Computed values

Crystal & Space group & Case & Functional & Remark & Result \\
\hline
bare Ru(0001) vs. a-SiO₂ (4.1 OH/nm²) & - & initial uptake of RuO4 after the inhibitor hexafluoroacetylacetone (enol) (100 Pa; a layer with a one-molecule gap in each cell wherever it stays), precursor pressure at the surface 10 Pa & transition-state theory on rev-vdW-DF2//r2SCAN+rVV10 (no better than guessing on published processes) & this method missed its lab check on sticking probabilities; first steps on ideal surfaces, not a film's selectivity; one patch of a glass that a learned potential made; the limits are for a further step that takes 1 s or no time; the slab has a lower form; this approach missed its lab check on selectivity; uptake on Ru(0001) may be too high & lower limit of log10 of the uptake rate on Ru(0001) over that on SiO2 (150 °C) 12.2; lower limit of log10 of the uptake rate on Ru(0001) over that on SiO2 (250 °C) 10.7; lower limit of log10 of the uptake rate on Ru(0001) over that on SiO2 (350 °C) 9.6; upper limit of log10 of the uptake rate on Ru(0001) over that on SiO2 (150 °C) 24.7; upper limit of log10 of the uptake rate on Ru(0001) over that on SiO2 (250 °C) 23.1; upper limit of log10 of the uptake rate on Ru(0001) over that on SiO2 (350 °C) 21.9 \\
clean Ru(0001) surface & - & NH3 adsorbed on a full inhibitor layer of acetic acid (bound by AcOH → C2H3O2* + ½ H2; 7.6 per nm²), surface cell area 1.57 nm² & RPBE//r2SCAN+rVV10 & r2SCAN+rVV10 missed its lab check on layers' densities and losses; includes a rearrangement of the surface & molecular adsorption energy (negative if bound) 1.02 eV \\
a-InGaZnO₄ at a low density of 4.75 g/cm³ & - & H atom (of a hydroxyl; nearest O at 0.973 and 2.42 Å; its O has Zn at 2.21 Å (which has 4 O), In at 2.26 Å (6 O), In at 2.43 Å (6 O)) at interstitial H (charge +1; as a hydroxyl; nearest metals Zn at 2.6 Å, In at 2.6 Å, In at 2.7 Å, Ga at 3.3 Å and Ga at 3.6 Å) & HSE06 on r2SCAN geometries & such values missed their lab check, which had only other elements; a learned potential made the glass; includes a lasting rearrangement of the glass & quadrupole coupling C_Q of ²H 0.285 MHz; field-gradient asymmetry η 0.02 \\
(2×1)-reconstructed Ge(100) surface with each dimer capped by one OH and one H and all OH on the same side of the row & - & band of the symmetric C-H stretch of CH3 bonded to Si (3 modes per cell) at the reacting site after the step O-H* + SiMe3(NMe2) → O-SiMe3* + HNMe2, 1.3 nm² surface cell & r2SCAN+rVV10 & the product may have lower forms & mean length of the stretching bonds 1.094 Å; Cartesian force constant between the bond's two atoms (along the bond) 30.0 eV/Å² \\
Ga₂O₃ with an amorphous structure & - & O atom (bonded to 3 Ga; 2.73 Å from the defect) at an O vacancy holding one H (charge +1; as H on metal; the missing O was bonded to 3 Ga; nearest metals Ga at 1.7 Å, Ga at 1.9 Å, Ga at 2.5 Å, Ga at 3.1 Å and Ga at 3.5 Å) & HSE06 on r2SCAN geometries & such values missed their lab check; a learned potential made the glass & quadrupole coupling C_Q of ¹⁷O 6.34 MHz \\
amorphous SiO₂ with 4.1 OH per 100 Å² of surface & - & WCl5 adsorbed, surface cell area 1.45 nm² & transition-state theory on HSE06-D3(BJ)//r2SCAN+rVV10 & not checked against measurements; one patch of a glass that a learned potential made; the slab has a lower form & Arrhenius activation energy of molecular desorption (250 °C) 1.13 eV; log10 of the rate constant of molecular desorption in s⁻¹ (150 °C) 4.6; log10 of the rate constant of molecular desorption in s⁻¹ (250 °C) 7.2; log10 of the rate constant of molecular desorption in s⁻¹ (350 °C) 8.9; log10 of the rate constant of molecular desorption in s⁻¹ (450 °C) 10.1 \\
In₂O₃ with an amorphous structure & - & In atom (bonded to 5 O; 3.85 Å from the defect) at an O vacancy holding two H (charge +2; as one H on metal and a hydroxyl; the missing O was bonded to 4 In; nearest metals In at 2.0 Å, In at 2.3 Å, In at 2.4 Å, In at 3.0 Å and In at 3.7 Å) & r2SCAN & such values missed their lab check, which had only other elements; a learned potential made the glass & quadrupole coupling C_Q of ¹¹⁵In -222 MHz; field-gradient asymmetry η 0.62 \\
oxidation of the Si–Si bond in the silicon cluster model Si(SiH₃)F₂-SiH₃ by HO₂⁻ in aqueous solution & - & 3 more waters included explicitly, 1 mol dm⁻³ etchant, oxidation proceeds stepwise & ωB97M-V/SMD//B3LYP-D4 & this method missed its lab check; the change with temperature is unreliable & Gibbs energy barrier at 80 °C (largest rise from the reactants or any minimum reached first) 29.9 kJ/mol; log10 of the Eyring rate per bond in s⁻¹ (80 °C, 1 mol/L of etchant) 8.5 \\
CuAl₂ & I4/mcm & S at a vacancy trap on the Cu sublattice, S with 5 Al and 1 Cu neighbors, one Al having left its site to become an antisite on the Cu sublattice, including vacancy formation, S and Cu chemical potentials from gaseous S₂ and pure Cu & r2SCAN & not checked against measurements & solution energy (without zero-point energy) 0.40 eV; solution energy (with zero-point energy) 0.43 eV \\
Co diffusion along the Σ9 (221)[1-10] symmetric tilt grain boundary in fcc Cu & - & - & RPBE & the same calculation in r2SCAN missed its lab check & energy of the substitutional Co above the most stable state of Co there 0.00 eV; energy of the pair of substitutional Co and a vacancy on Cu sites above the most stable state of Co there 0.68 eV; energy of the Co interstitial or interstitialcy above the most stable state of Co there 0.83 eV \\
monoclinic HfO2(001) on amorphous SiO2 & - & Si atom (bonded to 2 O at 1.63 to 1.77 Å with an angle of 102°; 3.3 Å from the defect's centre; 2.5 Å into the amorphous SiO2 from the interface) at interstitial Hf (charge +2; 1.0 Å into the amorphous SiO2 from the interface) in a stack & PBEsol ΔSCF on HSE06 geometries & atoms' shifts narrowly missed their lab check; one small model of the interface; includes a wider rearrangement of the stack; atoms move off their sites; a final state kept from drawing electrons into an empty level; the frozen core made Si's shifts 12% too large in test molecules & core-level Si 2p binding-energy shift (relative to the same atom without the defect) -0.35 eV; initial-state part of the Si 2p shift (relative to the same atom without the defect) -0.38 eV; final-state (screening) part of the Si 2p shift (relative to the same atom without the defect) 0.03 eV \\
SiIN(CH₃)₂* → SiN(CH₃)₂* + I* on the Si-terminated Mo₃Si(110) surface & - & - & rev-vdW-DF2 & this method missed its lab check & activation barrier from the adsorbed reactant 0.24 eV \\
bare (100)-oriented silicon surface with asymmetric dimers in a primitive (2×2) pattern & - & C atom (bonded to 3 H and Si; one of 3 alike) of intact adsorbed SiMe3F, adsorbed at an areal density of 0.85/nm² & r2SCAN ΔSCF on r2SCAN+rVV10 geometries & not checked against measurements; at best metastable, as a reacted form is lower & core-level C 1s binding-energy shift (relative to C bonded to 3 H and Si in gaseous SiMe3F) -0.21 eV; initial-state part of the C 1s shift (relative to C bonded to 3 H and Si in gaseous SiMe3F) 1.27 eV; final-state (screening) part of the C 1s shift (relative to C bonded to 3 H and Si in gaseous SiMe3F) -1.48 eV \\
TaSi₂ & P6₂22 & vacancy-assisted Pt migration, substitutional on the Si site, paired with V_Si & r2SCAN & not checked against measurements; activation energies built on it missed their lab check & migration barrier (along [001]) 0.95 eV; upper bound on the migration barrier (in all three dimensions) 1.01 eV; top of the highest hop in which the guest moves (above the lowest guest-vacancy pair) 0.95 eV \\
Ta & Im-3m & W migration by the vacancy mechanism, path: the lowest for long-range travel, on Ta's site, paired with a vacancy of Ta & r2SCAN & the same calculation in PBEsol missed its lab check & lowest principal value of the saddle's elastic dipole less the ground state's orientation average (positive if it expands the crystal) 0.4 eV; middle principal value of the saddle's elastic dipole less the ground state's orientation average (positive if it expands the crystal) 1.3 eV; highest principal value of the saddle's elastic dipole less the ground state's orientation average (positive if it expands the crystal) 1.3 eV \\
SiGe (space group F-43m) doped with 8.7×10²⁰ cm⁻³ N occupying 3.7% of the Ge sublattice & - & long-range-ordered alloy, periodic impurities in the neutral charge state, lattice vectors from r2SCAN before doping, defect point group 3m, SOC off & HSE06 on r2SCAN geometries & not checked against measurements & computed band gap of the undoped host 1.100 eV \\